{"compound": "protolytic elimination of CH4 from Al(CH3)2I + HI to form Al(CH3)I2 in the gas phase", "method": "ωB97M-V//ωB97X-D3(BJ)", "remark": "this method missed its lab check on activation energies", "activation enthalpy at 298 K relative to the separated reactants on the singlet surface [kJ/mol]": 18.2}
{"compound": "protolytic elimination of HCl from WO2Cl2 + PH3 to form WO2(PH2)Cl in the gas phase", "method": "ωB97M-V//ωB97X-D3(BJ)", "remark": "this method missed its lab check on activation energies", "activation enthalpy at 298 K relative to the separated reactants on the singlet surface [kJ/mol]": 121.7}
{"compound": "gas-phase ligand exchange Ti(N(CH3)2)3Cp + AlCl3 → Ti(N(CH3)2)3Cl + AlCpCl2", "method": "PBE0-D3(BJ)//ωB97X-D3(BJ)", "remark": "not checked against measurements; a lower saddle may exist; a far lower saddle may exist", "activation enthalpy at 298 K relative to the separated reactants on the singlet surface [kJ/mol]": -11.0}
{"compound": "protolytic elimination of CH4 from Si(CH3)4 + CH3CH2OH to form Si(CH3)3(OCH2CH3) in the gas phase", "method": "r²SCAN-D4//ωB97X-D3(BJ)", "remark": "the same calculation in ωB97M-V missed its lab check on activation energies", "activation enthalpy at 298 K relative to the separated reactants on the singlet surface [kJ/mol]": 174.7}
{"compound": "the gas-phase protolysis BCl3 + CH3CH2OH → BCl2OCH2CH3 + HCl", "method": "ωB97M-V//ωB97X-D3(BJ)", "remark": "this method missed its lab check on activation energies", "activation enthalpy at 298 K relative to the separated reactants on the singlet surface [kJ/mol]": 15.7}
{"compound": "protolytic elimination of HBr from TaBr4I + HI to form TaBr3I2 in the gas phase", "method": "CCSD(T)//ωB97X-D3(BJ)", "remark": "the same calculation in ωB97M-V missed its lab check on activation energies; its basis overbinds saddles with such heavy atoms, so the barrier is probably too low", "activation enthalpy at 298 K relative to the separated reactants on the singlet surface [kJ/mol]": 13.3}
{"compound": "gas-phase reaction Hf(MeCp)2(CH3)2 + SiH3OSiOSiH3 → Hf(Si(CH3)(OSiH3)2)(MeCp)2(CH3)", "system": "second reactant: a molecular model of a twofold Si, which is a silylene; surface modeled: silica", "method": "PW6B95-D3(BJ)//ωB97X-D3(BJ)", "remark": "not checked against measurements", "activation enthalpy at 298 K relative to the separated reactants on the singlet surface [kJ/mol]": -32.3}
{"compound": "gas-phase oxidative addition Rh(C2H4)2(acac) + N2H4 → Rh(C2H4)2(acac)(NH2)2", "system": "acac: acetylacetonate", "method": "r²SCAN-D4//ωB97X-D3(BJ)", "remark": "the same calculation in ωB97M-V missed its lab check on activation energies; spin-contaminated", "activation enthalpy at 298 K relative to the separated reactants on the singlet surface [kJ/mol]": 149.3}
{"compound": "vapor-phase ligand metathesis of AlH(CH3)2 with SiH(CH3)3 giving AlH2(CH3) and Si(CH3)4", "method": "PBE0-D3(BJ)//ωB97X-D3(BJ)", "remark": "not checked against measurements", "activation enthalpy at 298 K relative to the separated reactants on the singlet surface [kJ/mol]": 77.4}
{"compound": "vapor-phase ligand metathesis of RhF6 with TiCl4 giving RhClF5 and TiCl3F", "method": "PBE0-D3(BJ)//ωB97X-D3(BJ)", "remark": "not checked against measurements", "enthalpy change from separated reactants to the quartet-path TS at 298 K [kJ/mol]": -42.6}
{"compound": "protolytic elimination of CH4 from SiHCl(CH3)2 + HCl to form SiHCl2CH3 in the gas phase", "method": "r²SCAN-D4//ωB97X-D3(BJ)", "remark": "the same calculation in ωB97M-V missed its lab check on activation energies", "activation enthalpy at 298 K relative to the separated reactants on the singlet surface [kJ/mol]": 134.6}
{"compound": "gas-phase abstraction Pt(MeCp)(CH3)3 + CF3 → Pt(MeCp)(CH2)(CH3)2 + CHF3", "method": "PBE0-D3(BJ)//ωB97X-D3(BJ)", "remark": "the same calculation in ωB97M-V missed its lab check on activation energies", "activation enthalpy ΔH‡ at 298 K for the doublet pathway from isolated reactants [kJ/mol]": 8.4}
{"compound": "vapor-phase ligand metathesis of WH2Br3 with SiH4 giving WH3Br2 and SiH3Br", "method": "PBE0-D3(BJ)//ωB97X-D3(BJ)", "remark": "not checked against measurements; strong spin-orbit coupling is left out", "activation enthalpy ΔH‡ at 298 K for the doublet pathway from isolated reactants [kJ/mol]": 50.1}
{"compound": "gas-phase oxidative addition Rh(C2H4)2(acac) + Si2H6 → Rh(C2H4)2(SiH3)2(acac), acac = pentane-2,4-dionate", "system": "acac: acetylacetonate", "method": "PBE0-D3(BJ)//ωB97X-D3(BJ)", "remark": "the same calculation in ωB97M-V missed its lab check on activation energies", "activation enthalpy at 298 K relative to the separated reactants on the singlet surface [kJ/mol]": 49.5}
{"compound": "protolytic elimination of HF from Mo(OH)2F4 + H2O to form Mo(OH)3F3 in the gas phase", "method": "ωB97M-V//ωB97X-D3(BJ)", "remark": "this method missed its lab check on activation energies", "activation enthalpy at 298 K relative to the separated reactants on the singlet surface [kJ/mol]": 42.5}
{"compound": "gas-phase addition W((CH3)3CN)2(N(CH3)2)2 + HCl → W((CH3)3CNH)((CH3)3CN)(N(CH3)2)2Cl", "method": "PW6B95-D3(BJ)//ωB97X-D3(BJ)", "remark": "not checked against measurements", "activation enthalpy at 298 K relative to the separated reactants on the singlet surface [kJ/mol]": -34.1}
{"compound": "protolytic elimination of HF from Ta(NH2)2F3 + NH3 to form Ta(NH2)3F2 in the gas phase", "method": "PW6B95-D3(BJ)//ωB97X-D3(BJ)", "remark": "the same calculation in ωB97M-V missed its lab check on activation energies; the saddle lies below the separated products", "activation enthalpy at 298 K relative to the separated reactants on the singlet surface [kJ/mol]": 58.3}
{"compound": "the gas-phase protolysis Ga(CH3)3 + (CH3)2NNH2 → Ga(CH3N(CH3)NH)(CH3)2 + CH4", "method": "CCSD(T)//ωB97X-D3(BJ)", "remark": "the same calculation in ωB97M-V missed its lab check on activation energies; its basis overbinds saddles with such heavy atoms, so the barrier is probably too low", "activation enthalpy at 298 K relative to the separated reactants on the singlet surface [kJ/mol]": 53.3}
{"compound": "gas-phase protolysis Sc(Me-amd)3 + H2O2 → Sc(Me-amd)2(OOH) + HMe-amd", "system": "HMe-amd: N,N'-dimethylacetamidine, Me-amd: N,N'-dimethylacetamidinate", "method": "PBE0-D3(BJ)//ωB97X-D3(BJ)", "remark": "the same calculation in ωB97M-V missed its lab check on activation energies; the saddle lies below the separated products", "activation enthalpy at 298 K relative to the separated reactants on the singlet surface [kJ/mol]": -57.4}
{"compound": "the gas-phase abstraction Ti(CH3)2Cp2 + Cl → Ti(CH2)(CH3)Cp2 + HCl", "method": "PW6B95-D3(BJ)//ωB97X-D3(BJ)", "remark": "the same calculation in ωB97M-V missed its lab check on activation energies; the saddle lies below the separated products", "activation enthalpy ΔH‡ at 298 K for the doublet pathway from isolated reactants [kJ/mol]": -64.8}
{"compound": "the gas-phase abstraction Ir(acac)3 + H → Ir(CH3C(O)CHC(CH2)O)(acac)2 + H2", "system": "acac: acetylacetonate", "method": "PW6B95-D3(BJ)//ωB97X-D3(BJ)", "remark": "the same calculation in ωB97M-V missed its lab check on activation energies", "activation enthalpy ΔH‡ at 298 K for the doublet pathway from isolated reactants [kJ/mol]": 17.9}
{"compound": "gas-phase ligand-exchange reaction Rh(hfac)(CO)2 + Al(CH3)2Cl → RhCl(CO)2 + Al(hfac)(CH3)2", "system": "hfac: hexafluoroacetylacetonate", "method": "r²SCAN-D4//ωB97X-D3(BJ)", "remark": "not checked against measurements; the saddle lies below the separated products", "activation enthalpy at 298 K relative to the separated reactants on the singlet surface [kJ/mol]": -48.1}
{"compound": "gas-phase protolysis Cu(P(CH3)3)Cp + CH3OH → Cu(P(CH3)3)(CH3O) + CpH", "method": "r²SCAN-D4//ωB97X-D3(BJ)", "remark": "the same calculation in ωB97M-V missed its lab check on activation energies; the saddle lies below the separated products", "activation enthalpy at 298 K relative to the separated reactants on the singlet surface [kJ/mol]": 40.1}
{"compound": "protolytic elimination of CH4 from Ta(CH3)3Cl2 + CH3OH to form Ta(CH3O)(CH3)2Cl2 in the gas phase", "method": "PBE0-D3(BJ)//ωB97X-D3(BJ)", "remark": "the same calculation in ωB97M-V missed its lab check on activation energies", "activation enthalpy at 298 K relative to the separated reactants on the singlet surface [kJ/mol]": 25.0}